Within r²SCAN+rVV10, a neutral missing Se atom (v_Se) in tetragonal calcium tin selenide Ca4SnSe5 (space group I4/m) is found to have a change of the net moment by a vacancy of 0.00 μB.
Within HSE, CsDySeS (space group P63mc) (remark: 4f levels left out) is found to have a calculated band gap of 2.7 eV.
The (11-23) facet of rhombohedral actinium magnesium antimonide AcMg3Sb3 (space group R-3) was studied in r²SCAN+rVV10, where its ionization energy equals 4.3 eV.
rhombohedral ordered Ba0.625Ca0.375Te (space group R-3m) was studied in r²SCAN+rVV10, where its formation energy equals -2.0 eV/atom.
The (001) facet of tetragonal Os2ZnGa2 intermetallic (space group I4/mmm) was studied in r²SCAN (remark: on (001), next to Ga), where its barrier to splitting gaseous H2 in r2SCAN equals 0.94 eV, its transition-state energy for splitting H2 in r2SCAN equals 0.94 eV and its energy of H2's fragments side by side in r2SCAN equals -0.11 eV.
monoclinic silver copper vanadium oxide Ag2CuVO4 (space group Cc) was studied in HSE, where its calculated least direct gap equals 2.20 eV and its calculated band gap with spin-orbit coupling equals 2.02 eV.
Within r²SCAN+rVV10, orthorhombic OsSbS (space group Pbca) is found to have a shear modulus of 115 GPa and a Young's modulus of 281 GPa.
A neutral missing O atom (v_O) in trigonal silver zirconium oxide Ag7Zr4O12 (space group P31m) (oxygen-rich environment) was studied in r²SCAN, where its formation energy equals 0.9 eV.